{"compound": "PtS8SnZr2", "space_group": "C2/m", "method": "GFN1-xTB (tight binding)", "remark": "doubtful: it relaxed to a cell whose proportions differ from the given one's by over 8%", "bulk elastic modulus [GPa]": 52}
{"compound": "NbNiSi", "space_group": "P4_2/mmc", "method": "MACE-MPA-0 (machine-learned potential)", "bulk elastic modulus [GPa]": 145}
{"compound": "BaZrO3", "space_group": "I4/mcm", "method": "GGA-PBEsol", "bulk elastic modulus [GPa]": 157}
{"compound": "C5Si3Ta2", "space_group": "R3m", "method": "PET-OMAD-S (machine-learned potential)", "bulk elastic modulus [GPa]": 205}
{"compound": "ordered BaSe0.75S0.25", "space_group": "Pm-3m", "method": "GGA-PBE", "bulk elastic modulus [GPa]": 37}
{"compound": "ordered Ge0.9Si0.1", "space_group": "R3m", "method": "GGA-PBE", "bulk elastic modulus [GPa]": 63}
{"compound": "ordered In0.4Ga0.2Al0.4As", "space_group": "R3m", "method": "GGA-PBEsol", "bulk elastic modulus [GPa]": 64}
{"compound": "CaZrBi2", "space_group": "R-3m", "method": "PET-OMAD-S (machine-learned potential)", "bulk elastic modulus [GPa]": 54}
{"compound": "GeHf3Rh3Si2", "space_group": "P-6", "method": "PET-MAD-S 1.6 (machine-learned potential)", "bulk elastic modulus [GPa]": 174}
{"compound": "Mg4SnSiO8", "space_group": "F-43m", "method": "rigid-ion Morse (force field)", "bulk elastic modulus [GPa]": 149}
{"compound": "Pb2Si4C3Ge3", "space_group": "Cm", "method": "PET-OMat-S (machine-learned potential)", "bulk elastic modulus [GPa]": 46}
{"compound": "ordered In0.5Al0.25Ga1.25O3", "space_group": "P1", "method": "MACE-MPA-0+D3(BJ) (machine-learned potential)", "bulk elastic modulus [GPa]": 143}